| formula | space group | case | theory | remark | result |
|---|---|---|---|---|---|
| ordered Sn0.5Ge0.5S | Pmc2_1 | freestanding sheet, 2L | PBE0@PBE | - | theoretical VBM–CBM gap 2.0 eV |
| indium(II) sulfide (InS) | C2/m | freestanding sheet, 1-layer | PBEsol+D3(BJ) | - | ionization potential 5.7 eV |
| WReS2Se2 | Pm | - | rev-vdW-DF2 | - | DOS near E_F (about ±0.4 eV) 0.380 states/eV per atom |
| 1T-hafnium(IV) selenide | - | freestanding sheet, 4L | LDA | - | ionization potential 5.7 eV |
| AlGaO3 | R3m | (11-20) surface, 10.8 Å thick film | HSE06@PBE | - | electron affinity (EA) 4.1 eV |
| Al2AuInP4 | Pmm2 | - | PBEsol | - | unit-cell edge length a 3.890 Å; lattice parameter b 7.614 Å; length of lattice vector c 5.835 Å |
| Mg3PAs | Pmm2 | neutral As-on-P antisite defect (As_P), 30-atom cell, chemical potentials of the pure elements | PBE+D3 | doubtful: it includes the strain energy of another functional's geometry | formation energy E_f 0.1 eV |
| WMoTe4 | C2/m | - | HSE06@PBE | - | theoretical VBM–CBM gap 1.2 eV |